Computed values

crystal & case & method & remark & initial-state O 1s binding-energy shift (relative to its element's mean in the defect-free film) [eV] & initial-state O 1s binding-energy shift (relative to the same atom without the defect) [eV] \\
\hline
amorphous In-Zn-O with In:Zn = 1:3 & O atom (bonded to 2 In and 2 Zn; 3.69 Å from the defect) at an O vacancy holding one H (charge -1; as H on metal; the missing O was bonded to 1 In and 3 Zn; nearest metals In at 1.7 Å, Zn at 1.9 Å, Zn at 2.0 Å, Zn at 2.2 Å and Zn at 3.1 Å) & r²SCAN & not checked against measurements; a learned potential made the glass; it may ionize in a larger cell; metals trap two of the electrons, and in HSE06 such forms are almost never as stable as charge +1; without the cell's charged background, about 0.2 eV higher per unit of positive charge; with the core hole its sign may differ & -0.27 & -0.33 \\
amorphous In-Ga-Zn oxide (In:Ga:Zn = 1:1:4) & O atom (bonded to 1 In and 3 Zn; 3.85 Å from the defect) at an O vacancy (charge 0; the missing O was bonded to 4 Zn; nearest metals Zn at 1.6 Å, Zn at 1.9 Å, Zn at 1.9 Å, Zn at 3.0 Å and In at 3.6 Å) & r²SCAN & not checked against measurements; a learned potential made the glass; with the core hole its sign may differ & 0.04 & -0.14 \\
amorphous 2:1:3 indium-gallium-zinc oxide & O atom (bonded to 1 Ga and 3 Zn; 2.85 Å from the defect) at interstitial H (charge +1; as a hydroxyl; nearest metals Zn at 2.3 Å, Ga at 2.5 Å, Ga at 2.6 Å, In at 2.6 Å and In at 2.9 Å) & r²SCAN & not checked against measurements; a learned potential made the glass; without the cell's charged background, about 0.2 eV higher per unit of positive charge; with the core hole its sign may differ & 0.70 & 0.05 \\
amorphous form of Ga2O3 & O atom (bonded to 3 Ga; 3.05 Å from the defect) at an O vacancy (charge 0; the missing O was bonded to 2 Ga; nearest metals Ga at 1.4 Å, Ga at 1.6 Å, Ga at 2.7 Å, Ga at 3.6 Å and Ga at 3.6 Å) & r²SCAN & not checked against measurements; a learned potential made the glass; with the core hole its sign may differ & 0.17 & -0.12 \\
amorphous In-Ga-Zn oxide (In:Ga:Zn = 1:3:6) & O atom (bonded to 2 Ga and 1 Zn; 3.27 Å from the defect) at interstitial H (charge +1; as a hydroxyl; nearest metals Zn at 2.4 Å, Zn at 2.4 Å, Zn at 2.6 Å, Ga at 2.8 Å and Zn at 2.8 Å) & r²SCAN & not checked against measurements; a learned potential made the glass; includes a lasting rearrangement of the glass; without the cell's charged background, about 0.2 eV higher per unit of positive charge; with the core hole its sign may differ & -0.02 & 0.05 \\
amorphous 5:1:6 indium-gallium-zinc oxide & O atom (bonded to 2 In and 2 Zn; 3.71 Å from the defect) at an O vacancy (charge 0; the missing O was bonded to 2 In and 1 Ga; nearest metals In at 1.6 Å, Ga at 1.7 Å, In at 2.4 Å, Zn at 3.3 Å and In at 3.6 Å) & r²SCAN & not checked against measurements; a learned potential made the glass; it may ionize in a larger cell; with the core hole its sign may differ & 0.27 & -0.09 \\
amorphous Ga-Zn-O with Ga:Zn = 1:5 & O atom (neighbours Ga at 1.80 Å (which has 4 O), Ga at 1.83 Å (4 O), Zn at 2.14 Å (3 O); 3.13 Å from the defect) at interstitial H (charge -1; as H on metal; nearest metals Zn at 1.6 Å, Zn at 1.8 Å, Zn at 3.1 Å, Zn at 3.2 Å and Ga at 3.3 Å) & r²SCAN & not checked against measurements; a learned potential made the glass; usually not the lowest form at this charge; without the cell's charged background, about 0.2 eV higher per unit of positive charge; with the core hole its sign may differ & -0.10 & -0.41 \\
amorphous 3:2:1 indium-gallium-zinc oxide & O atom (neighbours Ga at 1.87 Å (which has 4 O), Zn at 1.91 Å (3 O), In at 2.18 Å (5 O), In at 2.48 Å (6 O); 2.47 Å from the defect) at an O vacancy (charge +2; the missing O was bonded to 2 In, 1 Ga and 1 Zn; nearest metals In at 2.3 Å, In at 2.3 Å, Ga at 2.3 Å, Zn at 2.4 Å and Ga at 3.6 Å) & r²SCAN & not checked against measurements; a learned potential made the glass; includes a lasting rearrangement of the glass; without the cell's charged background, about 0.2 eV higher per unit of positive charge; with the core hole its sign may differ & 1.41 & 1.02 \\
amorphous 1:1:2 indium-gallium-zinc oxide & O atom (bonded to 1 Ga and 2 Zn; 3.10 Å from the defect) at an O vacancy with one H 3.4 Å away (charge -1; as H on metal; the missing O was bonded to 1 Ga and 3 Zn; the metals nearest to the vacant site are Zn at 1.5 Å, Ga at 1.6 Å, Zn at 2.8 Å, Zn at 3.3 Å and Zn at 3.4 Å) & r²SCAN & not checked against measurements; a learned potential made the glass; metals trap two of the electrons, and in HSE06 such forms are almost never as stable as charge +1; without the cell's charged background, about 0.2 eV higher per unit of positive charge; with the core hole its sign may differ & 0.24 & 0.31 \\
amorphous In-Ga oxide (In:Ga = 1:5) & O atom (bonded to 1 In and 2 Ga; 3.65 Å from the defect) at interstitial H (charge -1; as H on metal; nearest metals Ga at 1.5 Å, In at 2.2 Å, Ga at 2.7 Å, Ga at 3.1 Å and Ga at 3.2 Å) & r²SCAN & not checked against measurements; a learned potential made the glass; usually not the lowest form at this charge; without the cell's charged background, about 0.2 eV higher per unit of positive charge; with the core hole its sign may differ & -0.88 & -0.47 \\
amorphous 3:1:2 indium-gallium-zinc oxide & O atom (bonded to 1 In and 3 Zn; 2.91 Å from the defect) at an O vacancy holding one H (charge -1; as H on metal; the missing O was bonded to 1 In and 2 Zn; nearest metals Zn at 1.8 Å, Zn at 2.0 Å, In at 2.1 Å, In at 3.3 Å and Ga at 3.4 Å) & r²SCAN & not checked against measurements; a learned potential made the glass; it may ionize in a larger cell; metals trap two of the electrons, and in HSE06 such forms are almost never as stable as charge +1; without the cell's charged background, about 0.2 eV higher per unit of positive charge; with the core hole its sign may differ & -0.51 & 0.02 \\
amorphous 1:2:1 indium-gallium-zinc oxide & O atom (bonded to 2 In, 1 Ga and 1 Zn; to 2 In and 1 Ga without the defect; 3.25 Å from the defect) at interstitial H (charge +1; as a hydroxyl; nearest metals Ga at 2.5 Å, Zn at 2.5 Å, Zn at 2.6 Å, In at 2.8 Å and Ga at 3.0 Å) & r²SCAN & not checked against measurements; a learned potential made the glass; without the cell's charged background, about 0.2 eV higher per unit of positive charge; with the core hole its sign may differ & 1.09 & 0.60 \\